Calculations on orthorhombic Nb2MoSi6 (space group C222, orthorhombic) with PBEsol (remark: without LO-TO splitting) yield a highest Γ-point phonon frequency of 418 cm⁻¹.
With EAM (force field), we obtain for TiAu4 (space group I4/m) (+1.5% uniaxial strain along [100], other dimensions held) (remark: without LO-TO splitting) a highest Γ-point phonon frequency of 182 cm⁻¹.
Calculations on orthorhombic Mo2Al3 (space group Fdd2, orthorhombic) with PET-OMAD-S (machine-learned potential) (remark: without LO-TO splitting) yield a highest Γ-point phonon frequency of 451 cm⁻¹.
With PBEsol, we obtain for tetragonal Y3Ru2Ga (space group P4/mmm, tetragonal) (remark: without LO-TO splitting) a highest Γ-point phonon frequency of 217 cm⁻¹.
Calculations on rhombohedral ScInSb2Se6 (space group R3m, rhombohedral) with rVV10 (remark: without LO-TO splitting) yield a highest Γ-point phonon frequency of 244 cm⁻¹.
Calculations on tetragonal YNb2Ge2 (space group I4/mmm, tetragonal) with r²SCAN (remark: without LO-TO splitting) yield a highest Γ-point phonon frequency of 275 cm⁻¹.
Calculations on orthorhombic LuBr2I (space group Cmcm, orthorhombic) with PBEsol (remark: without LO-TO splitting) yield a highest Γ-point phonon frequency of 174 cm⁻¹.
Calculations on alpha-SnO (space group P4/nmm) (-1% uniaxial strain along [110]) with r2SCAN+D3(BJ) (remark: without LO-TO splitting) yield a highest Γ-point phonon frequency of 497 cm⁻¹.
Calculations on tetragonal Hf2SnSb3 (space group P-4m2, tetragonal) (+1.5% equibiaxial strain in (100)) with PET-OMAD-S (machine-learned potential) (remark: without LO-TO splitting) yield a highest Γ-point phonon frequency of 196 cm⁻¹.
Calculations on tetragonal LiY2AuO2Te2 (space group P-4m2, tetragonal) (+2.4% [100] uniaxial strain) with LDA (remark: without LO-TO splitting) yield a highest Γ-point phonon frequency of 479 cm⁻¹.
Calculations on InAlPBi (space group P-4m2) with LDA (remark: without LO-TO splitting) yield a highest Γ-point phonon frequency of 360 cm⁻¹.
With r2SCAN+rVV10, we obtain for monoclinic PtS6F2 (space group C2/m, monoclinic) (lattice parameters set to NiS6F2 values) (remark: without LO-TO splitting) a highest Γ-point phonon frequency of 556 cm⁻¹.
Calculations on trigonal MoGe2C3 (space group P3m1, trigonal) (lattice parameters set to MoSi2C3 values) with HSE06 (remark: without LO-TO splitting) yield a highest Γ-point phonon frequency of 847 cm⁻¹.
Calculations on hexagonal TaMoN2 (space group P-6, hexagonal) with PET-OMat-S (machine-learned potential) (remark: without LO-TO splitting) yield a highest Γ-point phonon frequency of 667 cm⁻¹.
Calculations on D022 tantalum trialuminide with PBEsol (remark: without LO-TO splitting) yield a highest Γ-point phonon frequency of 360 cm⁻¹.
Calculations on monoclinic ScAlSi2O7 (space group C2, monoclinic) (lattice parameters set to LuAlSi2O7 values) with r²SCAN (remark: without LO-TO splitting) yield a highest Γ-point phonon frequency of 1072 cm⁻¹.
Calculations on FeMn3B2 (space group Fmm2) (-1% biaxial strain in the (001) plane) with PET-OMat-S (machine-learned potential) (remark: without LO-TO splitting) yield a highest Γ-point phonon frequency of 613 cm⁻¹.
Calculations on tetragonal K2CdSiSe4 (space group I-42m, tetragonal) (lattice parameters set to K2CdSiTe4 values) with r²SCAN (remark: without LO-TO splitting) yield a highest Γ-point phonon frequency of 387 cm⁻¹.
Calculations on monoclinic Li2PbCl4 (space group C2/m, monoclinic) with PBEsol (remark: without LO-TO splitting) yield a highest Γ-point phonon frequency of 385 cm⁻¹.
With PBEsol, we obtain for rhombohedral Zr2Ti3Al (space group R-3m, rhombohedral) (remark: without LO-TO splitting) a highest Γ-point phonon frequency of 371 cm⁻¹.
With PBEsol, we obtain for Mg7S2Se3Te2 (space group R3m) (-1% biaxial strain in the (0001) plane) (remark: without LO-TO splitting) a highest Γ-point phonon frequency of 385 cm⁻¹.
Calculations on orthorhombic BaSrCa2Ge2 (space group Pmn21, orthorhombic) with PBEsol (remark: without LO-TO splitting) yield a highest Γ-point phonon frequency of 190 cm⁻¹.
With PBEsol, we obtain for monoclinic CsKH2S2 (space group Pm, monoclinic) (under biaxial strain of +2% in the (100) plane, other dimensions fixed) (remark: without LO-TO splitting) a highest Γ-point phonon frequency of 2567 cm⁻¹.
With LDA, we obtain for Ta2NbAu (space group P4/mmm) (remark: without LO-TO splitting) a highest Γ-point phonon frequency of 241 cm⁻¹.
With PBEsol, we obtain for D019 Mn3Ge (under biaxial strain of +2.4% in the (0001) plane, other dimensions fixed) (remark: without LO-TO splitting) a highest Γ-point phonon frequency of 303 cm⁻¹.
With r²SCAN, we obtain for TiCu2Al (space group Fm-3m) (-1% biaxial strain in the (110) plane) (remark: without LO-TO splitting) a highest Γ-point phonon frequency of 312 cm⁻¹.
With rev-vdW-DF2, we obtain for trigonal Cd3HgSe2Te2 (space group P3m1, trigonal) (remark: without LO-TO splitting) a highest Γ-point phonon frequency of 180 cm⁻¹.
With r²SCAN, we obtain for orthorhombic Al2Ga2P2AsSb (space group Pmm2, orthorhombic) (remark: without LO-TO splitting) a highest Γ-point phonon frequency of 413 cm⁻¹.
With PBEsol, we obtain for monoclinic cadmium orthosilicate (space group C2/m, monoclinic) (remark: without LO-TO splitting) a highest Γ-point phonon frequency of 766 cm⁻¹.
With r²SCAN, we obtain for CdHgSe2 (space group Cm) (+1.5% biaxial strain in the (001) plane, other dimensions held) (remark: without LO-TO splitting) a highest Γ-point phonon frequency of 172 cm⁻¹.
With rev-vdW-DF2, we obtain for TaNbCSe2 (space group P3m1) (remark: without LO-TO splitting) a highest Γ-point phonon frequency of 578 cm⁻¹.
Calculations on TiNiGe (space group Pnma) (+1.5% biaxial strain in the (001) plane) with PBEsol (remark: without LO-TO splitting) yield a highest Γ-point phonon frequency of 305 cm⁻¹.